HSE06 ΔSCF on r²SCAN+rVV10 geometries run on amorphous Ta2O5 surface at a coverage of 4.7 OH per nm², C atom (in C6H16HfN2; bonded to 3 H and N; one of 2 alike) of the adsorbed product of the step O-H* + O-Hf(NEtMe)3* → (O)2Hf(NEtMe)2* + HNEtMe (earlier: Hf(NEtMe)4 binds at O-H and loses NEtMe as HNEtMe), adsorption density 0.79 nm⁻² (remark: its lab check passed, but had no case like this; one small patch, and a learned potential made the glass; the surface is metastable, as it has a lower form; the product may have lower forms) finished: core-level C 1s binding energy (from the vacuum level of the adsorbate-free surface, calibrated to one measured line) = 290.39 eV
PBEsol ΔSCF on r²SCAN+rVV10 geometries run on hydroxylated wz-ZnO(0001) (5.6 μ-OH nm⁻²), C atom (in C8H21N2Sn; bonded to 3 C and Sn) of the adsorbed product of the step O-H* + Sn(tBu)(NMe2)3 → O-Sn(tBu)(NMe2)2* + HNMe2, adsorption density 0.92 nm⁻² (remark: its lab check passed, but had no case like this; the slab has an unscreened polarization field; the slab's own field lowers the top's lines by roughly 0.2 eV against the substrate's; the product may have lower forms) finished: core-level C 1s binding energy (from the vacuum level of the adsorbate-free surface, calibrated to one measured line) = 288.09 eV
PBEsol ΔSCF on r²SCAN+rVV10 geometries run on clean AlN(10-10), C atom (bonded to 3 H and C; 2.4 Å above the adsorbate-free surface's top heavy atom; one of 2 alike) of intact adsorbed AlEt3, adsorption density 1.08 nm⁻² (remark: its lab check passed, but had no case like this; partly dissociated, with a bond stretched by over 18%; at best metastable, as a reacted form is lower) finished: core-level C 1s binding energy (from the vacuum level of the adsorbate-free surface, calibrated to one measured line) = 289.82 eV
HSE06 ΔSCF on r²SCAN+rVV10 geometries run on β-Si3N4(0001) slab terminated by 6.0 NH2 and 6.0 NH per square nanometer of surface, C atom (in a molecule with no bond to the surface; bonded to H, 2 C and Ru; one of 8 alike) of intact adsorbed Ru(EtCp)2, adsorption density 0.67 nm⁻² (remark: its lab check passed, but had no case like this) finished: core-level C 1s binding energy (from the vacuum level of the adsorbate-free surface, calibrated to one measured line) = 289.09 eV